monoclinic C6Cl4S4 [P21/c]
functional: rVV10
volume: 20 Å³/atom

MoCo5 [Cmmm], +3% biaxial strain in the (100) plane, other dimensions held
functional: r2SCAN meta-GGA
net moment: 1.4 μB/atom

trigonal CuGa2AlO5 [P3m1]
functional: r²SCAN+rVV10
lattice constant a: 2.942 Å
lattice constant c: 12.39 Å
density: 5.541 g/cm³
mean distance to the nearest neighbour: 1.938 Å

tetragonal HgPb4S3Se2 [I4/mmm]
functional: GGA-PBEsol
remark: doubtful: the gap is so narrow that the bands may be crossed or inverted
calculated smallest direct gap: 0.570 eV

monoclinic LaAuAl [C2/m]
functional: r²SCAN+rVV10
density of states within about 0.2 eV of the Fermi level: 0.565 states/eV per atom

triclinic C12H12Br12 [P-1]
functional: rVV10
calculated band gap: 2.7 eV

tetragonal RuPtCuAl6 [P4mm]
functional: MACE-MPA-0 (machine-learned potential)
elastic constant C44: 48.17 GPa
Poisson's ratio (Hill average): 0.304
longitudinal speed of sound in a polycrystal: 5.856 km/s
transverse speed of sound in a polycrystal: 3.109 km/s
elastic Debye temperature: 402.2 K

orthorhombic HfO2 [Pbcn], +1.5% uniaxial strain parallel to [001]
functional: GGA-PBEsol
remark: doubtful: two programs disagree under PBEsol
hole mass (harmonic mean over directions): 2.865 m_e

monoclinic Fe5Co2Ni5 [C2/m]
functional: GGA-PBEsol
remark: without LO-TO splitting
top optical phonon: 300 cm-1

Mg3Cd2HgTe6 [Cm], +1.5% uniaxial strain along [100]
functional: M06-SX
calculated band gap: 1.9 eV

Ir2Co2PdAl5 [C2/m]
functional: GGA-PBEsol
density of states within about 0.2 eV of the Fermi level: 0.413 states/eV per atom
spin polarisation near the Fermi level: 7.61 %
largest spin moment on one atom: 0.537 μB

monoclinic Sr2Si3O8 [C2/m]
functional: r2SCAN meta-GGA
energy of formation: -3.0 eV/atom

tetragonal Ti5WRu4 [P4/mmm]
functional: r2SCAN meta-GGA
energy of formation: -0.7 eV/atom

monoclinic Ga4S4SeTe [C2/m]
functional: GGA-PBEsol
volume: 19 Å³/atom

rhombohedral Cd3Hg4STe6 [R3m]
functional: PET-OMAD-S (machine-learned potential)
lowest optical phonon at the zone centre (negative if imaginary): 12.47 cm⁻¹

triclinic C46H26Br6N8O12 [P-1], at p = 3 GPa
functional: rVV10
calculated band gap: 1.2 eV

tetragonal Na2MgSnS4 [I-42m]
functional: r2SCAN meta-GGA
energy of formation: -1.1 eV/atom

orthorhombic MgHgZnTe3 [Imm2]
functional: r2SCAN meta-GGA
energy of formation: -0.6 eV/atom

tetragonal AuIn3As2Se2 [P-4m2]
functional: PET-MAD-S 1.6 (machine-learned potential)
volume: 28 Å³/atom

BeCd2Te3 [Cmc21], on the lattice of BeHg2Te3
functional: DD-r²SCANH
calculated band gap: 2.5 eV

andalusite (Al2SiO5), at p = 4 GPa
functional: evGW@r²SCAN
onset of strong absorption (10 per μm): 10.30 eV
reflectance at 589 nm: 4.431 %
refractive index at 589 nm: 1.533
extinction coefficient at 589 nm: 0.000
refractive index at 193 nm: 1.606
extinction coefficient at 193 nm: 0.000
experiment: Al2SiO5 (andalusite, Pnnm) at ambient pressure: refractive index = 1.64 (at 589 nm, single value)

BaHfN2O8 [P-3m1]
functional: DFT-LDA
mean electron mass: 0.71 m_e

C4H4N6Te5 [P21/c]
functional: DFT-LDA
hole mass (harmonic mean over directions): 1.815 m_e

hexagonal NbS [P-6m2], uniaxial strain ∥ [1-100]: +1.5%, transverse dimensions constant
functional: HISS
density of states within about 0.2 eV of the Fermi level: 0.513 states/eV per atom
mean Fermi velocity: 7.083 10⁵ m/s
energy relative to the unstrained cell: 3.413 meV/atom
uniaxial stress, positive in tension: 4.758 GPa